First-principles data

When a neutral Te atom on Ge's site in bare germanium (001) wafer surface, 2×1 reconstructed (surface cell area 1.28 nm²) is calculated with RPBE//r²SCAN+rVV10 (remark: r2SCAN+rVV10 missed its lab check; includes a rearrangement of the surface; may include the trapping of the dopant's carrier; the dopant has lost some of that site's bonds), the segregation energy from the ninth atomic layer to the fourth atomic layer (under a dimer row) (negative if favourable) is -0.75 eV.

When a neutral Se atom on Ge's site in clean Ge(001)-2×1 with −3.0% in-plane biaxial strain (surface cell area 1.20 nm²) is calculated with HSE06-D3(BJ)//r²SCAN+rVV10 (remark: r2SCAN+rVV10 missed its lab check; includes a rearrangement of the surface; its electronic state is in doubt; may include the trapping of the dopant's carrier), the segregation energy from the ninth atomic layer to the fourth atomic layer (under a dimer row) (negative if favourable) is -1.10 eV.